First-principles data

When CF₃ on Ir(211) is calculated with optB88-vdW//rev-vdW-DF2 (remark: the same calculation in rev-vdW-DF2 missed its lab check), the formation energy relative to HF(g), CH₄(g) and H₂(g) is 1.63 eV.
When the breaking of the B–F bond in aqueous [B(OH)₂F-F]⁻ by the OH⁻ ion (reactants plus 3 explicit H2O, etchant conc. 1 M, dissociative mechanism) is calculated with DLPNO-CCSD(T)/CBS//B3LYP-D4 plus ωB97M-V/SMD solvation (remark: this method missed its lab check; the change with temperature is unreliable; continuum solvation is poor at so high a charge), the base-10 logarithm of the per-bond Eyring rate in s⁻¹ at 80 °C and an etchant concentration of 1 mol L⁻¹ is -1.3.